## rhombohedral PdZnF6(11-20) [R-3], 10.0 Å film
PET-OMat-S+D3(BJ) (machine-learned potential) results
E_surf: 0.81 J/m^2

## tetragonal Na2MgSnSe4 [I-4]
r²SCAN results
direction-averaged hole mass mh (harmonic mean): 0.650 m_e
Hill shear modulus: 7.30 GPa
Young's modulus (Voigt–Reuss–Hill average): 19.85 GPa
single-crystal elastic constant C11: 50.77 GPa
single-crystal elastic constant C12: 22.20 GPa

## orthorhombic HfTi5CuTe2 [Amm2]
PET-OMAD-S (machine-learned potential) results
E_form: -0.40 eV atom⁻¹

## Nb3Ir [Pm-3n], Bi substituting for Nb, 1 in 24
HSE results
ΔE_sub: 1.96 eV

## Ca2Pt2Ge [Fdd2], neutral Pt vacancy, 30-atom cell
r²SCAN results
electronic density of states near the Fermi level (within about 0.4 eV): 0.376 states/eV per atom

## MgCd2S3 [Cmc21], (100) surface, 6.1 Å film
WC results
electron affinity χ: 3.52 eV

## trigonal InGa3Te3Se [P3m1], S at the Se position, 1 in 4
HSE06+D3(BJ) results
remark: doubtful: it includes the strain energy of another functional's geometry
ΔE_sub: -0.15 eV

## rhombohedral Rh3Al4(0001) [R-3m], 13.4 Å film
DFT-LDA results
electronic density of states near the Fermi level (within about 0.2 eV): 0.474 states/eV per atom